{"compound": "N2H5(1+) (solvent: water)", "system": "singlet, protonated at amine N; ligand, in any protonation state: hydrazine", "method": "B3LYP-D4/C-PCM with no outer waters", "N–H bond length of the H with the most positive partial charge [Å]": 1.031, "ZPE correction [kJ/mol]": 177.8}
{"compound": "Cu(C3H4N2)2⁺ (aq)", "system": "linear, singlet, ligand bound by 2 ring N, protonated at ring N ×2; ligand, in any protonation state: imidazole", "method": "B3LYP-D4/C-PCM with no outer waters", "N–H bond length of the H with the most positive partial charge [Å]": 1.019, "ZPE correction [kJ/mol]": 385.9, "number of atoms directly bonded to the copper atom": 2}
{"compound": "CH6N(1+) (solvent: water)", "system": "singlet; ligand, in any protonation state: methylamine", "method": "B3LYP-D4/C-PCM with no outer waters", "N–H bond length of the H with the most positive partial charge [Å]": 1.029, "ZPE correction [kJ/mol]": 206.9}
{"compound": "[Cu(C3H4N2)(OH)] in water", "system": "linear, singlet, ligand bound by 1 ring N, protonated at ring N; ligand, in any protonation state: pyrazole", "method": "B3LYP-D4/C-PCM with no outer waters", "N–H bond length of the H with the most positive partial charge [Å]": 1.018, "ZPE correction [kJ/mol]": 223.7, "number of atoms directly bonded to the copper atom": 2}